First-principles data

## amorphous In-Ga-Zn oxide (In:Ga:Zn = 1:3:2), Ga atom (neighbours O at 1.83, 1.84 and 1.89 Å; nearest metal Ga at 2.92 Å; 1.68 Å from the defect) with the most spin in its sphere at an O vacancy (charge +1; the missing O was bonded to 2 Ga and 1 Zn; nearest metals Ga at 1.7 Å, Ga at 1.7 Å, Zn at 2.6 Å, Ga at 3.3 Å and Zn at 3.5 Å)
HSE06 on r2SCAN geometries results
remark: a learned potential made the glass; this form is never the stable one in HSE06
net s spin on the atom (in its PAW sphere): 0.109 electrons
net p spin on the atom (in its PAW sphere): 0.122 electrons
net d spin on the atom (in its PAW sphere): 0.007 electrons

## amorphous InGaZnO_x (In/Ga/Zn molar ratio 1/3/6), Ga atom (neighbours O at 1.83, 1.86, 1.88 and 1.90 Å; nearest metal Zn at 2.94 Å; 4.5 Å from the defect) at an O vacancy (charge +1; the missing O was bonded to 4 Zn; nearest metals Zn at 1.9 Å, Zn at 2.0 Å, Zn at 2.8 Å, Zn at 2.9 Å and Zn at 3.2 Å)
HSE06 on r2SCAN geometries results
remark: a learned potential made the glass; this form is never the stable one in HSE06
net s spin on the atom (in its PAW sphere): 0.002 electrons
net p spin on the atom (in its PAW sphere): 0.001 electrons
net d spin on the atom (in its PAW sphere): 0.001 electrons

## amorphous In-Ga-Zn oxide (In:Ga:Zn = 1:1:2), In atom (neighbours O at 2.09, 2.13, 2.19, 2.20, 2.23 and 2.29 Å; nearest metal Zn at 2.99 Å; 5.05 Å from the defect) at an O vacancy (charge +1; the missing O was bonded to 1 Ga and 2 Zn; nearest metals Ga at 1.9 Å, Zn at 2.1 Å, Zn at 2.5 Å, Zn at 3.2 Å and Ga at 3.3 Å)
HSE06 on r2SCAN geometries results
remark: a learned potential made the glass; this form is never the stable one in HSE06
net s spin on the atom (in its PAW sphere): 0.003 electrons
net p spin on the atom (in its PAW sphere): 0.002 electrons
net d spin on the atom (in its PAW sphere): 0.001 electrons

## amorphous InGaZnO_x (In/Ga/Zn molar ratio 1/1/4), Zn atom (neighbours O at 1.97, 2.01, 2.03 and 2.12 Å; nearest metal Zn at 2.90 Å; 2.29 Å from the defect) at an O vacancy (charge +1; the missing O was bonded to 2 In and 2 Zn; nearest metals In at 1.7 Å, Zn at 2.0 Å, Zn at 2.3 Å, Ga at 3.0 Å and In at 3.1 Å)
HSE06 on r2SCAN geometries results
remark: a learned potential made the glass; this form is never the stable one in HSE06
net s spin on the atom (in its PAW sphere): 0.010 electrons
net p spin on the atom (in its PAW sphere): 0.009 electrons
net d spin on the atom (in its PAW sphere): 0.007 electrons

## amorphous In-Ga oxide (In:Ga = 1:5), Ga atom (neighbours O at 1.81, 1.82 and 1.84 Å; nearest metal Ga at 2.74 Å; 2.36 Å from the defect) with the most spin in its sphere at an O vacancy (charge +1; the missing O was bonded to 3 Ga; nearest metals Ga at 1.8 Å, Ga at 2.2 Å, Ga at 2.4 Å, Ga at 3.4 Å and Ga at 3.5 Å)
r2SCAN results
remark: a learned potential made the glass; this form is never the stable one in HSE06
net s spin on the atom (in its PAW sphere): 0.059 electrons
net p spin on the atom (in its PAW sphere): 0.102 electrons
net d spin on the atom (in its PAW sphere): 0.012 electrons

## amorphous In-Ga-Zn oxide (In:Ga:Zn = 1:4:1), Ga atom (neighbours O at 1.83, 1.85, 1.88 and 1.89 Å; nearest metal Ga at 3.02 Å; 4.37 Å from the defect) at an O vacancy holding one H (charge 0; as H on metal; the missing O was bonded to 2 Ga and 1 Zn; nearest metals Ga at 1.8 Å, Ga at 2.0 Å, Zn at 2.1 Å, Ga at 2.9 Å and Ga at 3.6 Å)
r2SCAN results
remark: a learned potential made the glass; it may ionize in a larger cell; this form is never the stable one in HSE06
net s spin on the atom (in its PAW sphere): 0.012 electrons
net p spin on the atom (in its PAW sphere): 0.006 electrons
net d spin on the atom (in its PAW sphere): 0.001 electrons

## amorphous Ga-Zn oxide (Ga:Zn = 1:1), O atom (neighbours Ga at 1.93 Å (which has 3 O), Zn at 1.96 Å (3 O), Zn at 2.01 Å (4 O), Zn at 2.18 Å (6 O); 2.59 Å from the defect) at an O vacancy holding one H (charge 0; as H on metal; the missing O was bonded to 2 Ga and 2 Zn; nearest metals Ga at 1.8 Å, Ga at 1.8 Å, Zn at 2.3 Å, Zn at 2.3 Å and Zn at 3.5 Å)
r2SCAN results
remark: a learned potential made the glass; this form is never the stable one in HSE06
net s spin on the atom (in its PAW sphere): 0.008 electrons
net p spin on the atom (in its PAW sphere): 0.059 electrons

## amorphous Ga-Zn oxide (Ga:Zn = 5:1), O atom (neighbours Ga at 1.87 Å (which has 4 O), Ga at 1.88 Å (3 O), Zn at 2.08 Å (4 O), Zn at 2.23 Å (5 O); 3.48 Å from the defect) at an O vacancy holding one H (charge 0; as H on metal; the missing O was bonded to 3 Ga; nearest metals Ga at 1.7 Å, Ga at 2.2 Å, Ga at 2.4 Å, Ga at 3.1 Å and Zn at 3.5 Å)
r2SCAN results
remark: a learned potential made the glass; this form is never the stable one in HSE06
net s spin on the atom (in its PAW sphere): 0.011 electrons
net p spin on the atom (in its PAW sphere): 0.054 electrons